Calculated properties

When the etch step (*Si)3SiH + Br(g) → (*Si)3Si• + HBr(g) (Br• taking H) on (111)-oriented silicon in which every top surface atom carries one H atom (1.15 nm² cell) is calculated with r2SCAN+rVV10 (remark: the saddle may be that of another motion), the Br-H distance at the transition state (a bond that the reaction forms) is 1.55 Å and the scissile Si–H bond length in the transition structure is 1.89 Å.